First-principles data

## ordered Hf₀.₅Zr₀.₅O₂ (Pc), W-Al pair (W_Hf–Al_Zr), polar orthorhombic phase, Hf and Zr in alternate (001) planes, charge -2, spin 3/2, about C1 symmetry, nucleus: O with 1 Hf at 2.03 Å and 2 Zr at 2.03 to 2.14 Å, 2.89 Å from the atom with the most spin
HSE06 results
remark: the sign means little, as η is near 1
¹⁷O quadrupole coupling constant: 0.74 MHz
EFG asymmetry (Vxx − Vyy)/Vzz: 0.97

## sapphire (Al₂O₃), Ta at an interstitial site, charge +1, spin 1, about S6 symmetry, nucleus: O with 4 Al at 1.84 to 1.98 Å, 4.29 Å from the atom with the most spin, mean of 6 alike
PBEsol on HSE06 geometries results
remark: the sign means little, as η is near 1
¹⁷O quadrupole coupling constant: 2.07 MHz

## monoclinic ZrO2 (P21/c), Ge on Zr's site next to Ti on Zr's site, charge +1, spin 1/2, about C1 symmetry, nucleus: O with 1 Ti at 2.02 Å, 2 Zr at 2.23 to 2.35 Å and 1 O at 2.30 Å, with the most spin
r2SCAN on HSE06 geometries results
remark: a lower, rearranged state exists
¹⁷O quadrupole coupling constant: -9.68 MHz
site spin magnetisation (Voronoi-cell integration): 0.660 electrons

## rutile (TiO₂), Ir on the Ti site, charge +1, spin 1, about D2h symmetry, nucleus: O with 3 Ti at 1.88 to 1.99 Å, 5.39 Å from the atom with the most spin, mean of 4 alike
DD-PBE0 on HSE06 geometries results
remark: the sign means little, as η is near 1
¹⁷O quadrupole coupling constant: 1.50 MHz